Computed values

a-In–Ga–Zn–O with cation ratio In:Ga:Zn = 1:1:2, O atom (bonded to 1 In, 2 Ga and 1 Zn at 1.90 to 2.41 Å), defect-free quenched configuration #8 by r2SCAN (remark: such values missed their lab check; a learned potential made the glass) -> ¹⁷O QCC (C_Q) 2.23 MHz, quadrupolar asymmetry 0.79
baddeleyite (zirconia), Cd(Zr) defect, overall spin moment 1 μB when the defect charge is +1, 0 μB when it is 0 by DD-r²SCAN (remark: the same atoms are lower as another defect; the carrier changes its orbital on the way; the host also self-traps holes; such barriers missed their lab check, and real ones can be far lower) -> hole capture barrier from Marcus theory (initial charge state 0) 0.00 eV
gas-phase protolysis TiCp(OH)Cl2 + H2O → TiCp(OH)2Cl + HCl by r²SCAN-D4//ωB97X-D3(BJ) (remark: the same calculation in ωB97M-V missed its lab check on transition metals' reaction enthalpies) -> 298 K reaction enthalpy 30.7 kJ mol⁻¹
a-In–Ga–Zn–O with cation ratio In:Ga:Zn = 10:1:1, O atom (of a hydroxyl; neighbours In at 2.14 Å (which has 6 O), In at 2.25 Å (6 O), In at 2.30 Å (6 O); H at 0.989 Å; 0.99 Å from the defect) at interstitial H (charge +1; as a hydroxyl; nearest metals In at 2.4 Å, In at 2.6 Å, In at 2.7 Å, In at 2.8 Å and In at 3.1 Å), broadening = 1 eV, energy calibrated to expt. ZnO peak by r²SCAN with half a core hole (remark: not checked against measurements; a learned potential made the glass) -> σ_peak (O K-edge absorption, 1st of 2 peaks) 0.87 Mb, maximum cross-section σ_max of O K-edge absorption peak 2 of 2 1.12 Mb